Within DFT (r2SCAN), 4H-SiC (P63mc) with Al on 6.25% of the C sites (3.0×10²¹ cm⁻³) (periodic array of neutral dopants, site beside 4 Si (hexagonal), at the undoped r2SCAN lattice, site symmetry 3m, no spin-orbit coupling) (remark: not checked against measurements; another form is close in energy, and other methods may prefer it) is found to have a band velocity relative to the undoped band's (corrected for the array's band folding, valence band, at the level that one hole per dopant would reach) of 0.76, a percentage of spectral weight left in the unfolded valence band at the level reached if each dopant contributed one hole of 64 %, a share of the band on Al (valence band, at the level that one hole per dopant would reach) of 0.2 % and a share of the band on the replaced atom before doping (valence band, at the level that one hole per dopant would reach) of 4.6 %. Within DFT (r2SCAN), In2O3 (Ia-3) with La on 6.25% of the In sites (1.9×10²¹ cm⁻³) (periodic array of neutral dopants, site beside 6 O, at the undoped r2SCAN lattice, site symmetry 2, no spin-orbit coupling) (remark: not checked against measurements; another form is close in energy, and other methods may prefer it) is found to have a conduction electron group velocity as a fraction of the undoped band's at the filling level for one electron per dopant atom, corrected for folding by the dopant superlattice of 1, a retained spectral weight (unfolded conduction band, at the level for 1 electron/dopant) of 92 %, a fraction of conduction-band weight on lanthanum at the level one electron per dopant would fill to of 0.9 % and a CB weight on replaced host atom (undoped, at EF for n = N_dopant) of 3.4 %. Ge (Fd-3m) with As on 1.85% of the Ge sites (8.1×10²⁰ cm⁻³) (periodic array of neutral dopants, at the undoped r2SCAN lattice, no spin-orbit coupling, conduction band edge taken at L) was studied in DFT (r2SCAN) (remark: not checked against measurements), where its doped-to-undoped band velocity ratio at the Fermi surface, corrected for supercell band folding equals 0.98, its retained spectral weight (unfolded band, Fermi surface) equals 90 %, its As character of the band at the Fermi surface equals 6.5 % and its host band weight on the substitution site before doping (at the Fermi surface) equals 1.9 %. Si-doped β-Ga2O3 (C2/m, 1.67% of Ga sites substituted, 6.3×10²⁰ cm⁻³) (charge-neutral periodic doping, site bonded to 4 oxygen atoms, cell fixed to the undoped r2SCAN lattice, no spin-orbit interaction) was studied in TASK on r2SCAN geometries (remark: not checked against measurements), where its doped-to-undoped band velocity ratio at the Fermi surface, corrected for supercell band folding equals 1, its retained spectral weight (unfolded band, Fermi surface) equals 99 %, its Si character of the band at the Fermi surface equals 0.3 % and its host band weight on the substitution site before doping (at the Fermi surface) equals 0.9 %. Within TASK on r2SCAN geometries, InGaZnO4 (R3m) with [Hf_In] = 7.7×10²⁰ cm⁻³ (6.25% of all In sites) (crystal with Ga and Zn in separate layers, periodic array of neutral dopants, at the undoped r2SCAN lattice, site symmetry 3m, no spin-orbit coupling) (remark: not checked against measurements; another form is close in energy, and other methods may prefer it) is found to have a doped-to-undoped band velocity ratio at the Fermi surface, corrected for supercell band folding of 0.99, a retained spectral weight (unfolded band, Fermi surface) of 99 %, a Hf character of the band at the Fermi surface of 0.6 % and a host band weight on the substitution site before doping (at the Fermi surface) of 1.7 %. Within LAK on r2SCAN geometries, Si3Ge (P-4m2) doped with gallium to 2.5×10²⁰ cm⁻³ (2.08% of the germanium sites) (ordered alloy phase, periodic dopants in the neutral charge state, undoped r2SCAN lattice vectors, spin-orbit effects omitted) (remark: not checked against measurements) is found to have a doped-to-undoped band velocity ratio at the Fermi surface, corrected for supercell band folding of 0.98, a retained spectral weight (unfolded band, Fermi surface) of 94 %, a Ga character of the band at the Fermi surface of 2.5 % and a host band weight on the substitution site before doping (at the Fermi surface) of 0.7 %. Within TASK on r2SCAN geometries, hexagonal GaN (P63mc) with Te substituting for 2.78% of the N atoms (1.2×10²¹ cm⁻³) (periodic charge-neutral doping, pristine r2SCAN lattice constants, SOC not included) (remark: not checked against measurements) is found to have a doped-to-undoped band velocity ratio at the Fermi surface, corrected for supercell band folding of 0.97, a retained spectral weight (unfolded band, Fermi surface) of 84 %, a Te character of the band at the Fermi surface of 0.5 % and a host band weight on the substitution site before doping (at the Fermi surface) of 1.8 %. Bi-substituted Si (Fd-3m, dopant site fraction 3.12%, dopant density 1.5×10²¹ cm⁻³) (periodic charge-neutral doping, pristine r2SCAN lattice constants, SOC not included) was studied in LAK on r2SCAN geometries (remark: not checked against measurements), where its doped-to-undoped band velocity ratio at the Fermi surface, corrected for supercell band folding equals 1.02, its retained spectral weight (unfolded band, Fermi surface) equals 87 %, its Bi character of the band at the Fermi surface equals 9.4 % and its host band weight on the substitution site before doping (at the Fermi surface) equals 3.1 %. Within LAK on r2SCAN geometries, In2O3 (Ia-3) with W on 6.25% of the In sites (1.9×10²¹ cm⁻³) (periodic array of neutral dopants, site beside 6 O, at the undoped r2SCAN lattice, site symmetry 2, no spin-orbit coupling) (remark: not checked against measurements; another form is close in energy, and other methods may prefer it) is found to have a doped-to-undoped band velocity ratio at the Fermi surface, corrected for supercell band folding of 0.93, a retained spectral weight (unfolded band, Fermi surface) of 87 %, a W character of the band at the Fermi surface of 7.3 % and a host band weight on the substitution site before doping (at the Fermi surface) of 3.4 %. Within DFT (r2SCAN), In-doped 4H-SiC (P6₃mc, 3.0×10²¹ cm⁻³, 6.25% of C sites substituted) (periodic supercell, dopant charge state q = 0, h site next to 4 Si, undoped r2SCAN cell parameters, site point group 3m, SOC not included) (remark: not checked against measurements; another form is close in energy, and other methods may prefer it) is found to have a band velocity relative to the undoped band's (corrected for the array's band folding, valence band, at the level that one hole per dopant would reach) of 0.74, a percentage of spectral weight left in the unfolded valence band at the level reached if each dopant contributed one hole of 64 %, a share of the band on In (valence band, at the level that one hole per dopant would reach) of 0.3 % and a share of the band on the replaced atom before doping (valence band, at the level that one hole per dopant would reach) of 4.6 %. Ta-substituted β-Ga2O3 (C2/m, Ta on Ga sites, Ta/(Ta+Ga) = 4.17 at.%, 1.6×10²¹ cm⁻³) (charge-neutral periodic doping, site bonded to 6 oxygen atoms, cell fixed to the undoped r2SCAN lattice, no spin-orbit interaction) was studied in DFT (r2SCAN) (remark: not checked against measurements), where its doped-to-undoped band velocity ratio at the Fermi surface, corrected for supercell band folding equals 0.96, its retained spectral weight (unfolded band, Fermi surface) equals 95 %, its Ta character of the band at the Fermi surface equals 2.2 % and its host band weight on the substitution site before doping (at the Fermi surface) equals 2.0 %. R3m-phase InGaZnO4 doped on the In site at Sn/(Sn + In) = 11.1 at.% (1.4×10²¹ Sn atoms/cm³) (ordered uncharged dopants in a crystal with separate gallium and zinc layers, r2SCAN-optimized lattice of the undoped material, spin-orbit effects ignored) was studied in DFT (r2SCAN) (remark: not checked against measurements), where its doped-to-undoped band velocity ratio at the Fermi surface, corrected for supercell band folding equals 0.99, its retained spectral weight (unfolded band, Fermi surface) equals 97 %, its Sn character of the band at the Fermi surface equals 4.3 % and its host band weight on the substitution site before doping (at the Fermi surface) equals 3.0 %. Within TASK on r2SCAN geometries, SiGe (F-43m) with Sb replacing 3.7% of the Si atoms (8.7×10²⁰ cm⁻³) (ordered alloy phase, periodic dopants in the neutral charge state, undoped r2SCAN lattice vectors, spin-orbit effects omitted) (remark: not checked against measurements) is found to have a doped-to-undoped band velocity ratio at the Fermi surface, corrected for supercell band folding of 0.99, a retained spectral weight (unfolded band, Fermi surface) of 99 %, a Sb character of the band at the Fermi surface of 4.9 % and a host band weight on the substitution site before doping (at the Fermi surface) of 1.7 %. Within TASK on r2SCAN geometries, SnO2:F (P42/mnm, 1.04% of O sites, [F] = 5.7×10²⁰ cm⁻³) (periodic charge-neutral doping, pristine r2SCAN lattice constants, SOC not included) (remark: not checked against measurements) is found to have a doped-to-undoped band velocity ratio at the Fermi surface, corrected for supercell band folding of 1, a retained spectral weight (unfolded band, Fermi surface) of 98 %, a F character of the band at the Fermi surface of 0.4 % and a host band weight on the substitution site before doping (at the Fermi surface) of 0.5 %. SnO2 (P42/mnm) with Cl on 1.04% of the O sites (5.7×10²⁰ cm⁻³) (periodic array of neutral dopants, at the undoped r2SCAN lattice, site symmetry mm2, no spin-orbit coupling) was studied in LAK on r2SCAN geometries (remark: not checked against measurements; another form is close in energy, and other methods may prefer it), where its doped-to-undoped band velocity ratio at the Fermi surface, corrected for supercell band folding equals 0.99, its retained spectral weight (unfolded band, Fermi surface) equals 98 %, its Cl character of the band at the Fermi surface equals 0.6 % and its host band weight on the substitution site before doping (at the Fermi surface) equals 0.4 %. Within HSE06 on r2SCAN geometries, Si (Fd-3m) with B on 1.85% of the Si sites (9.2×10²⁰ cm⁻³) (periodic array of neutral dopants, at the undoped r2SCAN lattice, no spin-orbit coupling) (remark: not checked against measurements) is found to have a doped-to-undoped band velocity ratio at the Fermi surface, corrected for supercell band folding of 1.01, a retained spectral weight (unfolded band, Fermi surface) of 99 %, a B character of the band at the Fermi surface of 2.5 % and a host band weight on the substitution site before doping (at the Fermi surface) of 1.9 %. 2H-WSe2 (space group P63/mmc) with V replacing 2% of the W atoms (3.2×10²⁰ cm⁻³) (bulk layered structure, periodically repeated neutral impurities, r2SCAN+rVV10 lattice of the pure host, spin-orbit coupling not included) was studied in r2SCAN on r2SCAN+rVV10 geometries (remark: not checked against measurements), where its doped-to-undoped band velocity ratio at the Fermi surface, corrected for supercell band folding equals 0.94, its retained spectral weight (unfolded band, Fermi surface) equals 77 %, its V character of the band at the Fermi surface equals 11 % and its host band weight on the substitution site before doping (at the Fermi surface) equals 1.4 %. 2H-WSe2:Ta (P63/mmc, [Ta] = 3.2×10²⁰ cm⁻³, 2% of W sites) (bulk layered structure, periodically repeated neutral impurities, r2SCAN+rVV10 lattice of the pure host, spin-orbit coupling not included) was studied in LAK on r2SCAN+rVV10 geometries (remark: not checked against measurements), where its doped-to-undoped band velocity ratio at the Fermi surface, corrected for supercell band folding equals 0.96, its retained spectral weight (unfolded band, Fermi surface) equals 81 %, its Ta character of the band at the Fermi surface equals 4.8 % and its host band weight on the substitution site before doping (at the Fermi surface) equals 1.4 %. Within TASK on r2SCAN geometries, Si3Ge (P-4m2) doped with carbon to 7.5×10²⁰ cm⁻³ (6.25% of the germanium sites) (ordered alloy phase, periodic dopants in the neutral charge state, undoped r2SCAN lattice vectors, spin-orbit effects omitted) (remark: not checked against measurements) is found to have a conduction electron group velocity as a fraction of the undoped band's at the filling level for one electron per dopant atom, corrected for folding by the dopant superlattice of 0.97, a retained spectral weight (unfolded conduction band, at the level for 1 electron/dopant) of 90 %, a fraction of conduction-band weight on carbon at the level one electron per dopant would fill to of 1.9 % and a CB weight on replaced host atom (undoped, at EF for n = N_dopant) of 1.6 %. Bi-doped Si (Fd-3m, 2.3×10²⁰ cm⁻³, 0.463 at.% substitutional Bi) (periodic charge-neutral doping, pristine r2SCAN lattice constants, SOC not included) was studied in DFT (r2SCAN) (remark: not checked against measurements), where its doped-to-undoped band velocity ratio at the Fermi surface, corrected for supercell band folding equals 0.95, its retained spectral weight (unfolded band, Fermi surface) equals 95 %, its Bi character of the band at the Fermi surface equals 3.6 % and its host band weight on the substitution site before doping (at the Fermi surface) equals 0.5 %. GaAs (F-43m) with a substitutional sulfur concentration of 1.4×10²¹ cm⁻³ (6.25% of the arsenic sublattice) (periodic charge-neutral doping, pristine r2SCAN lattice constants, SOC not included) was studied in DFT (r2SCAN) (remark: not checked against measurements), where its doped-to-undoped band velocity ratio at the Fermi surface, corrected for supercell band folding equals 0.95, its retained spectral weight (unfolded band, Fermi surface) equals 84 %, its S character of the band at the Fermi surface equals 6.2 % and its host band weight on the substitution site before doping (at the Fermi surface) equals 2.4 %. heavily boron-doped Si3Ge (P-4m2) with 12.5% germanium-site substitution (1.5×10²¹ cm⁻³) (ordered alloy phase, periodic dopants in the neutral charge state, undoped r2SCAN lattice vectors, spin-orbit effects omitted) was studied in DFT (r2SCAN) (remark: not checked against measurements), where its doped-to-undoped band velocity ratio at the Fermi surface, corrected for supercell band folding equals 0.99, its retained spectral weight (unfolded band, Fermi surface) equals 97 %, its B character of the band at the Fermi surface equals 3.1 % and its host band weight on the substitution site before doping (at the Fermi surface) equals 4.2 %. Within LAK on r2SCAN+rVV10 geometries, 2H-WSe2:As (P63/mmc, [As] = 6.7×10²⁰ cm⁻³, 2.08% of Se sites) (bulk layered structure, periodically repeated neutral impurities, r2SCAN+rVV10 lattice of the pure host, spin-orbit coupling not included) (remark: not checked against measurements) is found to have a doped-to-undoped band velocity ratio at the Fermi surface, corrected for supercell band folding of 0.97, a retained spectral weight (unfolded band, Fermi surface) of 84 %, an As character of the band at the Fermi surface of 3.5 % and a host band weight on the substitution site before doping (at the Fermi surface) of 0.5 %. Within DFT (r2SCAN), SiGe (F-43m) with Bi replacing 3.12% of the Si atoms (7.3×10²⁰ cm⁻³) (ordered alloy phase, periodic dopants in the neutral charge state, undoped r2SCAN lattice vectors, spin-orbit effects omitted) (remark: not checked against measurements; the mass is rough, as the band is strongly mixed) is found to have a doped-to-undoped band velocity ratio at the Fermi surface, corrected for supercell band folding of 0.94. Within DFT (r2SCAN), InGaZnO4 (R3m) with [Sn_In] = 7.7×10²⁰ cm⁻³ (6.25% of all In sites) (ordered uncharged dopants in a crystal with separate gallium and zinc layers, r2SCAN-optimized lattice of the undoped material, spin-orbit effects ignored) (remark: not checked against measurements) is found to have a doped-to-undoped band velocity ratio at the Fermi surface, corrected for supercell band folding of 0.99, a retained spectral weight (unfolded band, Fermi surface) of 98 %, a Sn character of the band at the Fermi surface of 2.7 % and a host band weight on the substitution site before doping (at the Fermi surface) of 1.8 %. Within TASK on r2SCAN geometries, InP (F-43m) with Bi replacing 3.12% of the P atoms (6.1×10²⁰ cm⁻³) (periodic dopant array, charge state q = 0, cell fixed to the undoped r2SCAN+rVV10 lattice, no SOC) (remark: not checked against measurements) is found to have a conduction electron group velocity as a fraction of the undoped band's at the filling level for one electron per dopant atom, corrected for folding by the dopant superlattice of 1.01, a retained spectral weight (unfolded conduction band, at the level for 1 electron/dopant) of 97 %, a fraction of conduction-band weight on bismuth at the level one electron per dopant would fill to of 1.0 % and a CB weight on replaced host atom (undoped, at EF for n = N_dopant) of 1.4 %. Within DFT (r2SCAN), Si (Fd-3m) with Tl on 3.12% of the Si sites (1.5×10²¹ cm⁻³) (periodic array of neutral dopants, at the undoped r2SCAN lattice, no spin-orbit coupling) (remark: not checked against measurements; the mass is rough, as the band is strongly mixed) is found to have a doped-to-undoped band velocity ratio at the Fermi surface, corrected for supercell band folding of 1. Within DFT (r2SCAN), Si3Ge (P-4m2) doped with bismuth to 2.5×10²⁰ cm⁻³ (2.08% of the germanium sites) (ordered alloy phase, periodic dopants in the neutral charge state, undoped r2SCAN lattice vectors, spin-orbit effects omitted) (remark: not checked against measurements) is found to have a doped-to-undoped band velocity ratio at the Fermi surface, corrected for supercell band folding of 1.02, a retained spectral weight (unfolded band, Fermi surface) of 88 %, a Bi character of the band at the Fermi surface of 5.2 % and a host band weight on the substitution site before doping (at the Fermi surface) of 0.9 %. SiGe (F-43m) with Al on 0.926% of the Ge sites (2.2×10²⁰ cm⁻³) (ordered alloy, periodic array of neutral dopants, at the undoped r2SCAN lattice, no spin-orbit coupling) was studied in DFT (r2SCAN) (remark: not checked against measurements), where its doped-to-undoped band velocity ratio at the Fermi surface, corrected for supercell band folding equals 0.99, its retained spectral weight (unfolded band, Fermi surface) equals 95 %, its Al character of the band at the Fermi surface equals 1.0 % and its host band weight on the substitution site before doping (at the Fermi surface) equals 0.6 %. Within DFT (r2SCAN), Ce-doped β-Ga2O3 (C2/m, 2.5% of Ga sites substituted, 9.5×10²⁰ cm⁻³) (charge-neutral periodic doping, site bonded to 6 oxygen atoms, cell fixed to the undoped r2SCAN lattice, no spin-orbit interaction) (remark: not checked against measurements; dopant states pin the Fermi level, so the carrier count is an estimate) is found to have a band velocity relative to the undoped band's (corrected for the array's band folding, conduction band, at the level that 0.5 electrons per dopant would reach) of 0.98, a spectral weight kept by the unfolded band (conduction band, at the level that 0.5 electrons per dopant would reach) of 90 %, a share of the band on Ce (conduction band, at the level that 0.5 electrons per dopant would reach) of 3.2 % and a share of the band on the replaced atom before doping (conduction band, at the level that 0.5 electrons per dopant would reach) of 1.3 %. SiGe (F-43m) with Sb on 3.7% of the Ge sites (8.7×10²⁰ cm⁻³) (ordered alloy, periodic array of neutral dopants, at the undoped r2SCAN lattice, no spin-orbit coupling) was studied in HSE06 on r2SCAN geometries (remark: not checked against measurements), where its doped-to-undoped band velocity ratio at the Fermi surface, corrected for supercell band folding equals 1.01, its retained spectral weight (unfolded band, Fermi surface) equals 99 %, its Sb character of the band at the Fermi surface equals 5.0 % and its host band weight on the substitution site before doping (at the Fermi surface) equals 2.0 %. Within TASK on r2SCAN geometries, the P6₃mc phase of ZnO with 1.39% of its zinc atoms replaced by zirconium (5.9×10²⁰ cm⁻³) (periodic charge-neutral doping, pristine r2SCAN lattice constants, SOC not included) (remark: not checked against measurements) is found to have a doped-to-undoped band velocity ratio at the Fermi surface, corrected for supercell band folding of 0.99, a retained spectral weight (unfolded band, Fermi surface) of 98 %, a Zr character of the band at the Fermi surface of 0.5 % and a host band weight on the substitution site before doping (at the Fermi surface) of 0.6 %.